| compound | case | functional | remark | piezoelectric stress coefficient e33 [C m⁻²] | piezoelectric stress coefficient e31 [C m⁻²] | piezoelectric stress coefficient e15 [C m⁻²] | e31,f [C m⁻²] |
|---|---|---|---|---|---|---|---|
| wurtzite AlN co-doped with Zn (16.7% of cation sites) and Zr (16.7% of cation sites) | (0001) film, equibiaxial strain -2%, one SQS realization (Al32Zn8Zr8N48), single polarization domain | GGA-PBEsol | not checked against measurements | 1.69 | -0.78 | -0.51 | -1.52 |